DFT-r2SCAN predicts that an O atom (bonded to 2 Ga and 1 Zn; 3.08 Å from the defect) at an O vacancy holding one H (charge +1; as H on metal; the missing O was bonded to 3 Ga; nearest metals Ga at 1.7 Å, Ga at 2.3 Å, Ga at 2.5 Å, Ga at 2.9 Å and Ga at 3.3 Å) in non-crystalline Ga-Zn oxide of metal composition Ga:Zn = 5:1 (remark: such values missed their lab check; a learned potential made the glass) has a C_Q(¹⁷O) of 6.10 MHz and a η (EFG) of 0.83. DFT-r2SCAN predicts that an O atom (bonded to 1 In and 3 Zn; 3.38 Å from the defect) at an O vacancy holding one H (charge -1; as H on metal; the missing O was bonded to 1 In, 1 Ga and 1 Zn; nearest metals Zn at 1.7 Å, Ga at 1.7 Å, In at 2.3 Å, In at 2.8 Å and Zn at 3.2 Å) in amorphous oxide with a metal composition of In:Ga:Zn = 2:1:3 (remark: such values missed their lab check; a learned potential made the glass; it may ionize in a larger cell; metals trap two of the electrons, and in HSE06 such forms are almost never as stable as charge +1) has a C_Q(¹⁷O) of -1.64 MHz and a η (EFG) of 0.56. HSE06 on r2SCAN geometries predicts that an O atom (bonded to 3 Ga; 3.11 Å from the defect) at an O vacancy (charge +2; the missing O was bonded to 3 Ga; nearest metals Ga at 2.2 Å, Ga at 2.6 Å, Ga at 2.6 Å, Ga at 3.1 Å and Ga at 3.2 Å) in non-crystalline In-Ga oxide of metal composition In:Ga = 1:2 (remark: such values missed their lab check; a learned potential made the glass; includes a lasting rearrangement of the glass; the sign means little, as η is near 1) has a C_Q(¹⁷O) of 5.61 MHz. LAK on r2SCAN geometries gives an O atom (bonded to 3 Ga; 3.17 Å from the defect) at interstitial H (charge +1; as a hydroxyl; nearest metals Ga at 2.6 Å, Ga at 2.6 Å, In at 2.7 Å, Zn at 2.8 Å and Ga at 2.8 Å) in amorphous oxide with a metal composition of In:Ga:Zn = 2:3:1 (remark: such values missed their lab check; a learned potential made the glass; includes a lasting rearrangement of the glass) a C_Q(¹⁷O) of 5.13 MHz. DFT-r2SCAN predicts that an O atom (bonded to 1 In and 2 Ga at 1.84 to 2.08 Å) in non-crystalline In-Ga oxide of metal composition In:Ga = 1:5 (defect-free, melt-quenched sample 3) (remark: such values missed their lab check; a learned potential made the glass) has a C_Q(¹⁷O) of 4.47 MHz and a η (EFG) of 0.30. HSE06 on r2SCAN geometries predicts that an O atom (bonded to 3 In at 2.09 to 2.21 Å) in amorphous In-Ga-Zn oxide (In:Ga:Zn = 10:1:1) (defect-free, quenched sample 7) (remark: such values missed their lab check; a learned potential made the glass) has a C_Q(¹⁷O) of -3.06 MHz. HSE06 on r2SCAN geometries predicts that an O atom (bonded to 4 In at 2.11 to 2.32 Å) in non-crystalline In-Zn oxide of metal composition In:Zn = 2:1 (defect-free, melt-quenched sample 6) (remark: such values missed their lab check; a learned potential made the glass) has a C_Q(¹⁷O) of 2.93 MHz. LAK on r2SCAN geometries predicts that an O atom (bonded to 2 In and 1 Ga; 1.54 Å from the defect) at interstitial H (charge -1; as a hydroxyl; nearest metals Ga at 2.4 Å, Ga at 2.5 Å, Zn at 2.5 Å, In at 2.7 Å and In at 2.7 Å) in amorphous oxide with a metal composition of In:Ga:Zn = 3:2:1 (remark: such values missed their lab check; a learned potential made the glass; it may ionize in a larger cell; metals trap two of the electrons, and in HSE06 such forms are almost never as stable as charge +1) has a C_Q(¹⁷O) of 3.65 MHz. LAK on r2SCAN geometries predicts that an O atom (bonded to 1 In, 1 Ga and 2 Zn; 3.06 Å from the defect) at an O vacancy holding two H (charge +2; as one H on metal and a hydroxyl; the missing O was bonded to 1 In and 2 Zn; nearest metals Zn at 1.9 Å, Zn at 2.0 Å, In at 2.1 Å, In at 3.3 Å and Ga at 3.4 Å) in amorphous oxide with a metal composition of In:Ga:Zn = 3:1:2 (remark: such values missed their lab check; a learned potential made the glass; the sign means little, as η is near 1) has a C_Q(¹⁷O) of -1.93 MHz. HSE06 on r2SCAN geometries gives an O atom (bonded to 4 In at 2.16 to 2.32 Å) in non-crystalline In-Ga oxide of metal composition In:Ga = 3:1 (defect-free, melt-quenched sample 6) (remark: such values missed their lab check; a learned potential made the glass) a C_Q(¹⁷O) of 2.71 MHz. LAK on r2SCAN geometries gives an O atom (bonded to 1 Ga and 3 Zn; 3.05 Å from the defect) at an O vacancy holding one H (charge +1; as H on metal; the missing O was bonded to 1 In and 3 Zn; nearest metals Zn at 1.8 Å, Zn at 1.8 Å, Zn at 2.0 Å, In at 2.4 Å and Ga at 3.6 Å) in amorphous In-Ga-Zn oxide (In:Ga:Zn = 1:1:4) (remark: such values missed their lab check; a learned potential made the glass) a C_Q(¹⁷O) of -2.12 MHz. DFT-r2SCAN predicts that an O atom (of a hydroxyl; neighbours Zn at 2.03 Å (which has 4 O), In at 2.24 Å (6 O), In at 2.26 Å (5 O); H at 1.011 Å; 1.01 Å from the defect) at interstitial H (charge +1; as a hydroxyl; nearest metals Zn at 2.3 Å, Zn at 2.4 Å, In at 2.5 Å, In at 2.7 Å and Zn at 2.9 Å) in non-crystalline In-Zn oxide of metal composition In:Zn = 1:5 (remark: such values missed their lab check; a learned potential made the glass) has a C_Q(¹⁷O) of -3.63 MHz and a η (EFG) of 0.25. HSE06 on r2SCAN geometries predicts that an O atom (bonded to 3 In; 3.86 Å from the defect) at an O vacancy with one H 4.0 Å away (charge -1; as H on metal; the missing O was bonded to 4 In; the metals nearest to the vacant site are In at 1.7 Å, In at 1.9 Å, In at 2.0 Å, Zn at 3.7 Å and Ga at 3.8 Å) in amorphous oxide with a metal composition of In:Ga:Zn = 4:1:1 (remark: such values missed their lab check; a learned potential made the glass; metals trap two of the electrons, and in HSE06 such forms are almost never as stable as charge +1) has a C_Q(¹⁷O) of 3.84 MHz. LAK on r2SCAN geometries gives an O atom (bonded to 1 Ga and 2 Zn; 3.60 Å from the defect) at an O vacancy (charge +2; the missing O was bonded to 2 Ga and 1 Zn; nearest metals Ga at 3.0 Å, Zn at 3.0 Å, Ga at 3.0 Å, Ga at 3.0 Å and Ga at 3.7 Å) in non-crystalline Ga-Zn oxide of metal composition Ga:Zn = 1:1 (remark: such values missed their lab check; a learned potential made the glass; includes a lasting rearrangement of the glass) a C_Q(¹⁷O) of -5.03 MHz. HSE06 on r2SCAN geometries gives an O atom (bonded to 1 Ga and 3 Zn; 3.77 Å from the defect) at interstitial H (charge -1; as a hydroxyl; nearest metals Zn at 2.4 Å, Zn at 2.5 Å, Zn at 2.5 Å, Zn at 2.8 Å and Zn at 3.1 Å) in amorphous Ga-Zn oxide (Ga:Zn = 1:5) (remark: such values missed their lab check; a learned potential made the glass; it may ionize in a larger cell; metals trap two of the electrons, and in HSE06 such forms are almost never as stable as charge +1) a C_Q(¹⁷O) of -2.75 MHz. HSE06 on r2SCAN geometries predicts that an O atom (bonded to 2 In and 2 Zn; 3.42 Å from the defect) at an O vacancy holding one H (charge -1; as H on metal; the missing O was bonded to 2 In and 2 Zn; nearest metals Zn at 1.9 Å, In at 2.1 Å, In at 2.3 Å, Zn at 2.7 Å and Zn at 3.2 Å) in non-crystalline In-Zn oxide of metal composition In:Zn = 1:2 (remark: such values missed their lab check; a learned potential made the glass; it may ionize in a larger cell; metals trap two of the electrons, and in HSE06 such forms are almost never as stable as charge +1) has a C_Q(¹⁷O) of 2.56 MHz. DFT-r2SCAN gives an O atom (bonded to 2 In, 1 Ga and 1 Zn; 2.82 Å from the defect) at an O vacancy with one H 2.7 Å away (charge -1; as H on metal; the missing O was bonded to 1 In and 2 Zn; the metals nearest to the vacant site are Zn at 1.2 Å, Zn at 1.8 Å, In at 2.3 Å, Ga at 2.9 Å and Ga at 2.9 Å) in InGaZnO4 in the amorphous phase (remark: such values missed their lab check; a learned potential made the glass; metals trap two of the electrons, and in HSE06 such forms are almost never as stable as charge +1) a C_Q(¹⁷O) of -1.77 MHz and a η (EFG) of 0.28. HSE06 on r2SCAN geometries gives an O atom (bonded to 3 In and 1 Zn; 3.66 Å from the defect) at an O vacancy (charge +2; the missing O was bonded to 2 In and 2 Zn; nearest metals Zn at 2.3 Å, In at 2.4 Å, In at 2.4 Å, Zn at 2.7 Å and In at 3.8 Å) in non-crystalline In-Zn oxide of metal composition In:Zn = 5:1 (remark: such values missed their lab check; a learned potential made the glass) a C_Q(¹⁷O) of 1.47 MHz. HSE06 on r2SCAN geometries predicts that an O atom (of a hydroxyl; neighbours In at 2.10 Å (which has 5 O), In at 2.20 Å (6 O); H at 1.008 Å; 1.01 Å from the defect) at interstitial H (charge +1; as a hydroxyl; nearest metals Zn at 2.5 Å, In at 2.6 Å, In at 2.7 Å, Zn at 2.9 Å and In at 3.1 Å) in amorphous oxide with a metal composition of In:Ga:Zn = 2:1:2 (remark: such values missed their lab check; a learned potential made the glass) has a C_Q(¹⁷O) of 6.74 MHz and a η (EFG) of 0.34. DFT-r2SCAN gives an O atom (bonded to 4 In; 3.70 Å from the defect) at interstitial H (charge -1; as a hydroxyl; nearest metals In at 2.7 Å, Zn at 2.7 Å, Ga at 2.8 Å, Zn at 2.8 Å and Zn at 3.3 Å) in amorphous oxide with a metal composition of In:Ga:Zn = 5:1:6 (remark: such values missed their lab check; a learned potential made the glass; it may ionize in a larger cell; metals trap two of the electrons, and in HSE06 such forms are almost never as stable as charge +1) a C_Q(¹⁷O) of -2.52 MHz and a η (EFG) of 0.43. DFT-r2SCAN predicts that an O atom (bonded to 3 In and 1 Ga at 2.00 to 2.32 Å) in amorphous oxide with a metal composition of In:Ga:Zn = 3:1:1 (defect-free, melt-quenched sample 6) (remark: such values missed their lab check; a learned potential made the glass) has a C_Q(¹⁷O) of 2.38 MHz and a η (EFG) of 0.17. LAK on r2SCAN geometries gives an O atom (bonded to 3 Ga and 1 Zn; 3.75 Å from the defect) at interstitial H (charge -1; as a hydroxyl; nearest metals Ga at 2.5 Å, Zn at 2.5 Å, Zn at 2.5 Å, Zn at 2.6 Å and Ga at 2.7 Å) in amorphous Ga-Zn oxide (Ga:Zn = 2:1) (remark: such values missed their lab check; a learned potential made the glass; metals trap two of the electrons; includes a lasting rearrangement of the glass) a C_Q(¹⁷O) of -2.29 MHz. DFT-r2SCAN predicts that an O atom (bonded to 1 Ga and 3 Zn; 2.86 Å from the defect) at an O vacancy (charge 0; the missing O was bonded to 1 Ga and 2 Zn; nearest metals Ga at 1.5 Å, Zn at 1.5 Å, Zn at 1.9 Å, Ga at 3.0 Å and Zn at 3.3 Å) in non-crystalline Ga-Zn oxide of metal composition Ga:Zn = 1:2 (remark: such values missed their lab check; a learned potential made the glass) has a C_Q(¹⁷O) of -2.07 MHz and a η (EFG) of 0.79. LAK on r2SCAN geometries gives an O atom (bonded to 1 In and 2 Ga; 2.95 Å from the defect) at an O vacancy (charge +2; the missing O was bonded to 2 Ga and 1 Zn; nearest metals Ga at 2.5 Å, Zn at 2.7 Å, Ga at 2.7 Å, Ga at 2.9 Å and Ga at 3.1 Å) in amorphous oxide with a metal composition of In:Ga:Zn = 1:2:1 (remark: such values missed their lab check; a learned potential made the glass) a C_Q(¹⁷O) of 4.17 MHz. LAK on r2SCAN geometries predicts that an O atom (bonded to 2 In, 1 Ga and 1 Zn; 2.54 Å from the defect) at an O vacancy (charge +2; the missing O was bonded to 2 In and 2 Zn; nearest metals In at 2.3 Å, In at 2.5 Å, Zn at 2.5 Å, Zn at 2.7 Å and Zn at 2.8 Å) in amorphous oxide with a metal composition of In:Ga:Zn = 5:1:3 (remark: such values missed their lab check; a learned potential made the glass; includes a lasting rearrangement of the glass) has a C_Q(¹⁷O) of 1.13 MHz. HSE06 on r2SCAN geometries predicts that an O atom (bonded to 3 In and 1 Ga at 2.05 to 2.23 Å) in amorphous In-Ga-Zn oxide (In:Ga:Zn = 2:1:1) (defect-free, quenched sample 8) (remark: such values missed their lab check; a learned potential made the glass) has a C_Q(¹⁷O) of 3.22 MHz. LAK on r2SCAN geometries gives an O atom (bonded to 2 Ga and 2 Zn; 3.18 Å from the defect) at an O vacancy (charge 0; the missing O was bonded to 2 Ga and 1 Zn; nearest metals Ga at 1.5 Å, Ga at 1.6 Å, Zn at 2.4 Å, Ga at 3.3 Å and Zn at 3.5 Å) in amorphous oxide with a metal composition of In:Ga:Zn = 1:3:6 (remark: such values missed their lab check; a learned potential made the glass) a C_Q(¹⁷O) of 2.20 MHz. DFT-r2SCAN predicts that an O atom (bonded to 3 Ga at 1.83 to 1.96 Å) in amorphous oxide with a metal composition of In:Ga:Zn = 1:4:1 (defect-free, melt-quenched sample 4) (remark: such values missed their lab check; a learned potential made the glass) has a C_Q(¹⁷O) of 6.46 MHz and a η (EFG) of 0.26. HSE06 on r2SCAN geometries gives an O atom (bonded to 3 In at 2.11 to 2.13 Å) in non-crystalline In-Zn oxide of metal composition In:Zn = 1:1 (defect-free, melt-quenched sample 5) (remark: such values missed their lab check; a learned potential made the glass) a C_Q(¹⁷O) of 3.82 MHz. HSE06 on r2SCAN geometries predicts that an O atom (bonded to 2 In and 1 Ga at 1.85 to 2.12 Å) in non-crystalline In-Ga oxide of metal composition In:Ga = 2:1 (defect-free, melt-quenched sample 5) (remark: such values missed their lab check; a learned potential made the glass) has a C_Q(¹⁷O) of 5.82 MHz. DFT-r2SCAN predicts that an O atom (neighbours Ga at 1.98 Å (which has 4 O), In at 2.06 Å (6 O), In at 2.09 Å (5 O); 2.55 Å from the defect) at interstitial H (charge -1; as H on metal; nearest metals Zn at 1.6 Å, Ga at 1.7 Å, Ga at 3.5 Å, In at 3.5 Å and In at 3.6 Å) in amorphous oxide with a metal composition of In:Ga:Zn = 1:1:2 (remark: such values missed their lab check; a learned potential made the glass; usually not the lowest form at this charge) has a C_Q(¹⁷O) of 4.86 MHz and a η (EFG) of 0.24. HSE06 on r2SCAN geometries predicts that an O atom (neighbours Ga at 1.87 Å (which has 4 O), Ga at 1.94 Å (6 O), Ga at 1.94 Å (3 O); 2.71 Å from the defect) at interstitial H (charge -1; as H on metal; nearest metals Ga at 1.5 Å, Ga at 2.6 Å, Ga at 3.4 Å, Ga at 3.4 Å and Ga at 3.5 Å) in Ga2O3 in the amorphous phase (remark: such values missed their lab check; a learned potential made the glass; usually not the lowest form at this charge) has a C_Q(¹⁷O) of 6.61 MHz and a η (EFG) of 0.36.